First-principles data

With ωB97M-V//r²SCAN+rVV10, we obtain for the etch reaction MgCl2(s) + 2 CH3OH(g) → Mg(OCH3)2(g) + 2 HCl(g) of MgCl2 bulk phase (R-3m) (remark: only r2SCAN+rVV10 has a lab check's verdict) an overall reaction energy per atom removed of 4.46 eV.
With r²SCAN+rVV10, we obtain for the reaction Ga* + 3 F* + 3 CH4(g) → Ga vacancy + Ga(CH3)3(g) + 3 HF(g) at a top Ga atom (originally bonded to 3 F and 2 O) on fluorinated β-Ga2O3(010), with 11.6 F per nm² (1.37 nm² cell) (remark: this method missed its lab check on which materials etch; the surface is metastable, as it has a lower form) an overall reaction energy per atom removed of 8.01 eV.